DFT results

PBEsol+D3(BJ) gives C34H20F4O2 [P-1] (at 3 GPa) a calculated band-gap energy of 0.93 eV. DFT-PBEsol gives Mn8O [Fm-3m] (remark: doubtful) an E_form of -0.25 eV atom⁻¹. PBEsol+D3(BJ) gives Cu2HgSiTe3S [Pc] a calculated band-gap energy of 0.20 eV. MS2 predicts that Fr2CuCl5 [P4/mmm] has a calculated band-gap energy of 0.00 eV. SevenNet-0 (machine-learned potential) gives ordered Mg0.25Cd0.75S0.875Se0.125 [P3m1] a softest optical mode frequency at q = 0 (negative if unstable) of 18.83 1/cm. DFT-r2SCAN gives Co3Ni2AgIn2 [R3m] (on the lattice of Pd3Ni2AgIn2) a mean distance to the closest neighbouring atom of 2.589 Å and a mean bond length between the Co site and its 8 nearest neighbours of 2.686 Å. MACE-MPA-0 (machine-learned potential) gives CoNi2Cu5 [C2/m] an incompressibility of 149 GPa. r2SCAN-L gives ZrNbCAs [P-3m1] (P-3m1 site ordering, fraction of unlike pairs = 10%) a DOS near EF (about ±0.4 eV) of 0.230 states/eV per atom. MACE-MPA-0 (machine-learned potential) predicts that Ag3Bi2 [C2/m] (remark: without LO-TO splitting) has a highest optical phonon frequency at Γ of 156 1/cm. PET-OMat-S (machine-learned potential) predicts that ordered In0.75Ga0.25As0.5Sb0.5 [Pmm2] (uniaxial [010] strain of +1%, laterally clamped) has a ΔE vs. the undeformed cell of 0.749 meV per atom and a σ_uniaxial (tensile > 0) of 0.761 GPa. DFT (LDA) predicts that CrRh2Ni9 [P4/mmm] has a magnetization M of 0.24 μB per atom. OFR2 predicts that ReWCr10 [P-1] (remark: doubtful: it includes the strain energy of another functional's geometry) has an E_form of 0.07 eV atom⁻¹.